Computed values

formula, system, method, remark, result
amorphous indium-zinc oxide (1:2 In:Zn), "O atom (bonded to 4 In; 3.65 Å from the defect) at interstitial H (charge -1; as H on metal; nearest metals Zn at 1.6 Å, In at 1.9 Å, Zn at 2.1 Å, Zn at 2.6 Å and Zn at 3.2 Å)", r²SCAN, "such values missed their lab check; a learned potential made the glass; usually not the lowest form at this charge; the sign means little, as η is near 1", NQCC C_Q for ¹⁷O 0.74 MHz; quadrupolar asymmetry 0.93
non-crystalline Ga2O3, -, r2SCAN on r2SCAN+rVV10 cells, a learned potential made the glass, theoretical band gap measured between the tail-state edges 2.60 eV
reaction Al(CH3CH(CH2)CH3)3* → Al(CH3CH(CH2)CH3)2* + CH3CH(CH2)CH3* on Al-terminated θ-CuAl2(001) precovered with 1.6 dmap per nm², "1.83 nm² cell, dmap: 1-dimethylamino-2-propoxide", harmonic transition-state theory on rev-vdW-DF2, "this method missed its lab check on clean surfaces' barriers; the surface itself rearranges; the layer rearranges into a higher form than its reference, and a lower one may exist; may be too fast, as any rise to the separated fragments isn't counted", "log10 of the reactive uptake coefficient at 300 °C, excluding site blocking by the layer -2.9"
"F-covered monoclinic HfO2(-111), 18.3 F atoms/nm²", "ligand transfer F* + Htfac → tfac* + HF (tfac = trifluoroacetylacetonate), which hands tfac to a top Hf atom (originally bonded to 5 F and 3 O), 1.31 nm² cell", transition-state theory on r2SCAN+rVV10, "this method missed its lab check on barriers; the barrier may be largely the molecule's release from another site; the starting site has a lower form; the surface is metastable, as it has a lower form", "log10(rate/s⁻¹) per free site, from the gas at 1 Torr and 150 °C -7.2; log10(rate/s⁻¹) per free site, from the gas at 1 Torr and 250 °C -5.9; log10(rate/s⁻¹) per free site, from the gas at 1 Torr and 350 °C -5.0; lg(k/s⁻¹) at 150 °C, reactant already adsorbed -6.2; lg(k/s⁻¹) at 250 °C, reactant already adsorbed -2.6; lg(k/s⁻¹) at 350 °C, reactant already adsorbed -0.1"
gaseous Sb(NCO)3⁺, "doublet, cation of: tris(isocyanato)antimony", ωB97X-D3(BJ), -, Hirshfeld partial charge on antimony 0.95 e; Hirshfeld charge on each isocyanato ligand 0.02 e; Hirshfeld spin population ρ_spin(Sb) 0.39; Hirshfeld spin population on each isocyanato ligand 0.20
CH3 adsorbed on an Al/Ni-terminated NiAl(110) slab already carrying 1.2 iPr-dad per nm², "1.64 nm² cell, iPr-dad: 1,4-diisopropyl-1,4-diazabutadiene", optB88-vdW//rev-vdW-DF2, the same calculation in rev-vdW-DF2 missed its lab check on clean surfaces, ΔE_ads (negative for stable adsorption) -1.62 eV
the reaction CO2* → CO* + O* on Si/Ti-terminated Ti5Si3(0001), -, harmonic transition-state theory on RPBE//rev-vdW-DF2, the program warned about an electronic state; an adsorbed atom has sunk below the surface; the saddle is mainly another motion than the bond's breaking, log10 of the reverse reaction rate per site in s⁻¹ at unit coverages and 300 °C -13.7
gas-phase ion-pair formation e⁻ + SnCl3(SMe) → SnCl2(SMe)⁺ + Cl⁻ + e⁻, -, CCSD(T)//ωB97X-D3(BJ), not checked against measurements, thermodynamic threshold energy at 0 K 7.92 eV